Crystal	Symmetry	Case	Method	Remark	Highest optical phonon frequency at Γ [cm⁻¹]
BiNO2F6	Cmmm	at 1.5 GPa	rVV10	without LO-TO splitting	2317
NbAsS	No. 71	-	PET-MAD-S 1.6 (machine-learned potential)	without LO-TO splitting	317
H2Mg2O3	No. 164	-	vdW-DF-cx	without LO-TO splitting	3655
Sr2IrCd	Cm	+2.25% biaxial strain in the (001) plane	MACE-MPA-0 (machine-learned potential)	without LO-TO splitting	149
CuSiSO2	No. 26	at a pressure of 4 GPa	rVV10	without LO-TO splitting	915
ordered Mg1.5Zn0.5SnO4	No. 166	-	r2SCAN	without LO-TO splitting	721
NiCuSn4	P4/mmm	+2.4% shear strain between [110] and [001]	SevenNet-0 (machine-learned potential)	without LO-TO splitting	136
Lu2NBi	No. 129	-	PBEsol	without LO-TO splitting	522